crystal	space group	method	incompressibility [GPa]
LiLa₂AgO₂S₂	P4̄m2	SevenNet-l3i5 (machine-learned potential)	71
Zn5HgS6	P1	PET-OMAD-S (machine-learned potential)	79
intermetallic Mg₃Pt₂In₂	R3̄m	DFT (PBEsol)	95
calcium bismuth oxide (CaBi₂O₆)	P3̄1m	WC	81
B₄NP₂As	Pmm2	DFT (PBEsol)	184
Zr3ZnIn2	P4/mmm	DFT (PBEsol)	107
Ba₂Sr₂SiGe	P4̄m2	DFT (r2SCAN)	26
Sr₆SiGeO₂	P4/mmm	DFT (r2SCAN)	52
intermetallic ZrScZn₄	P6₃mc	PET-OMAD-S (machine-learned potential)	95
intermetallic CoCu₃	Pm3̄m	DFT (PBEsol)	179
BAlPSb	Fmm2	PET-OMat-S (machine-learned potential)	83
intermetallic FePd₃Ag	Cmcm	EAM (force field)	172